chalcopyrite CuBSe2 [I-42d] (+1.5% biaxial strain in the (001) plane) was studied in HSE06, where its computed band gap equals 2.31 eV.